DFT results

Within HSE06+D3, FeN$_3$O$_3$Br (No. 186) (at 3 GPa) is found to have a unit-cell parameter a of 6.924 angstrom, a c lattice constant of 5.932 angstrom, a mass per unit volume of 3.044 g cm⁻³, a nearest-neighbor distance averaged over all atoms of 1.359 angstrom, a min. Fe–1NN distance of 1.648 angstrom and a longest Fe bond length in the first coordination shell of 1.648 angstrom.

Ti2TaMo5 (P4/mmm) was studied in OFR2, where its electronic DOS in a window of about ±0.4 eV centered on the Fermi energy equals 1.074 states/eV per atom.

ordered Zr$_{0.75}$Ti$_{0.25}$O$_2$ (No. 121) (-0.8% (001) biaxial strain) was studied in HSE06, where its volume per atom equals 10.9 Å3/atom.

Rb$_2$K$_2$MgBi$_2$ (No. 166) was studied in GAM, where its volume per atom equals 54.5 Å3/atom.